Calculated properties

Formula, Symmetry, System, Method, Remark, Result
Sn3CrInZn7ON11, #6, -, "Meep, on r2SCAN with the gap of HSE06", -, wire-grid extinction ratio at 193 nm 57.0 dB; wire-grid transmittance at 193 nm 28 %
Ni2Fe, #71, -, "Meep, on r2SCAN", -, wire-grid extinction ratio at 193 nm 11.3 dB; wire-grid transmittance at 193 nm 24 %
IrY6O12, #148, -, "Meep, on r2SCAN with the gap of HSE06", -, wire-grid extinction ratio at 193 nm 8.3 dB; wire-grid transmittance at 193 nm 56 %
Ni3P, #165, -, "Meep, on r2SCAN", -, wire-grid extinction ratio at 193 nm 29.7 dB; wire-grid transmittance at 193 nm 27 %
BiScCl6, P-31c, -, "Meep, on r2SCAN with the gap of HSE06", -, wire-grid extinction ratio at 193 nm 40.8 dB; wire-grid transmittance at 193 nm 28 %
monoclinic WNiO4, -, "gap: HSE06, wavelength: 193, period: 100, width: 30, height: 150", an index that was given by hand, with an index that was given by hand, wire-grid extinction ratio at 193 nm 47.3 dB; wire-grid transmittance at 193 nm 28 %; film's refractive index n at 193 nm 2.23; film's extinction coefficient k at 193 nm 1.12
Nd2Ti2O7, P21, -, "Meep, on r2SCAN with the gap of HSE06", -, wire-grid extinction ratio at 193 nm 40.5 dB; wire-grid transmittance at 193 nm 26 %
Pd7Au2O10, P-1, -, "Meep, on r2SCAN", -, wire-grid extinction ratio at 193 nm 26.0 dB; wire-grid transmittance at 193 nm 28 %
Si7Se12S2, #82, -, "Meep, on r2SCAN with the gap of HSE06", -, wire-grid extinction ratio at 193 nm 49.7 dB; wire-grid transmittance at 193 nm 27 %
Ti2CrMg2O8, #14, -, "Meep, on r2SCAN+U with the gap of HSE06", -, wire-grid extinction ratio at 193 nm 36.5 dB; wire-grid transmittance at 193 nm 27 %
Y2AlTeSeBr3Cl2, C2, "gap: G0W0, wavelength: 193, period: 100, width: 30, height: 150", "Meep, on r2SCAN with the gap of G0W0 from r2SCAN", -, wire-grid extinction ratio at 193 nm 18.7 dB; wire-grid transmittance at 193 nm 33 %
ZnBaOSe, #160, "gap: HSE06, wavelength: 193, period: 100, width: 30, height: 150", an index that was given by hand, with an index that was given by hand, wire-grid extinction ratio at 193 nm 57.8 dB; wire-grid transmittance at 193 nm 28 %; film's refractive index n at 193 nm 2.22; film's extinction coefficient k at 193 nm 1.18
ordered Ga0.6Al1.4Se3, #8, "gap: HSE06, wavelength: 193, period: 100, width: 30, height: 150", "Meep, on r2SCAN with the gap of HSE06", -, wire-grid extinction ratio at 193 nm 38.6 dB; wire-grid transmittance at 193 nm 27 %
Au6Pt2Pd19O30, #65, -, "Meep, on r2SCAN", -, wire-grid extinction ratio at 193 nm 28.0 dB; wire-grid transmittance at 193 nm 28 %
AlIrY2H12, #122, -, "Meep, on r2SCAN with the gap of HSE06", -, wire-grid extinction ratio at 193 nm 32.5 dB; wire-grid transmittance at 193 nm 26 %
Li3TaSb8O16, C222, -, "Meep, on r2SCAN+rVV10 with the gap of HSE06", -, wire-grid extinction ratio at 193 nm 38.4 dB; wire-grid transmittance at 193 nm 27 %
V3TaO8, #71, -, "Meep, on r2SCAN+U with the gap of HSE06", -, wire-grid extinction ratio at 193 nm 35.3 dB; wire-grid transmittance at 193 nm 29 %
triclinic WCuO4, -, "gap: G0W0, wavelength: 193, period: 100, width: 30, height: 150", "Meep, on r2SCAN+U with the gap of VASP's G0W0 from r2SCAN", -, wire-grid extinction ratio at 193 nm 23.7 dB; wire-grid transmittance at 193 nm 28 %
Ta2SrN4, #14, -, "Meep, on r2SCAN with the gap of HSE06", -, wire-grid extinction ratio at 193 nm 46.5 dB; wire-grid transmittance at 193 nm 27 %
chalcopyrite AlCuS2, #122, "gap: HSE06, wavelength: 193, period: 100, width: 30, height: 150", "Meep, on r2SCAN with the gap of HSE06", -, wire-grid extinction ratio at 193 nm 39.2 dB; wire-grid transmittance at 193 nm 27 %
HfPbO3, #161, "gap: HSE06, wavelength: 193, period: 100, width: 30, height: 150", an index that was given by hand, with an index that was given by hand, wire-grid extinction ratio at 193 nm 45.3 dB; wire-grid transmittance at 193 nm 27 %; film's refractive index n at 193 nm 2.24; film's extinction coefficient k at 193 nm 1.23
CuTiO3, P-1, "gap: HSE06, wavelength: 193, period: 100, width: 30, height: 150", "Meep, on r2SCAN with the gap of HSE06", -, wire-grid extinction ratio at 193 nm 37.3 dB; wire-grid transmittance at 193 nm 25 %
MnBiSbO6, #149, -, "Meep, on r2SCAN+rVV10 with the gap of HSE06", -, wire-grid extinction ratio at 193 nm 37.6 dB; wire-grid transmittance at 193 nm 25 %
Nb2Cu3O8, #2, -, "Meep, on r2SCAN+U with the gap of HSE06", -, wire-grid extinction ratio at 193 nm 37.3 dB; wire-grid transmittance at 193 nm 22 %
GaBa3N3HF, #2, -, "Meep, on r2SCAN with the gap of HSE06", -, wire-grid extinction ratio at 193 nm 39.2 dB; wire-grid transmittance at 193 nm 28 %
orthorhombic GaLiS2, -, -, "Meep, on r2SCAN with the gap of HSE06", -, wire-grid extinction ratio at 193 nm 41.1 dB; wire-grid transmittance at 193 nm 18 %
Ta2Ti2ZnCu2O12, #48, -, "Meep, on r2SCAN+U with the gap of HSE06", -, wire-grid extinction ratio at 193 nm 55.6 dB; wire-grid transmittance at 193 nm 28 %
Bi2DyO4Cl, #123, -, "Meep, on r2SCAN with the gap of HSE06", -, wire-grid extinction ratio at 193 nm 40.1 dB; wire-grid transmittance at 193 nm 17 %
Ga2SrS4, #70, -, "Meep, on r2SCAN with the gap of HSE06", -, wire-grid extinction ratio at 193 nm 40.3 dB; wire-grid transmittance at 193 nm 18 %
Ba2OSe, #59, -, "Meep, on r2SCAN+rVV10 with the gap of HSE06", -, wire-grid extinction ratio at 193 nm 41.5 dB; wire-grid transmittance at 193 nm 27 %
K2PdS2, Immm, "gap: HSE06, wavelength: 193, period: 100, width: 30, height: 150", "Meep, on PBEsol with the gap of HSE06", -, wire-grid extinction ratio at 193 nm 34.0 dB; wire-grid transmittance at 193 nm 29 %
In2SrAs2, #194, -, "Meep, on r2SCAN+rVV10 with the gap of HSE06", -, wire-grid extinction ratio at 193 nm 13.4 dB; wire-grid transmittance at 193 nm 30 %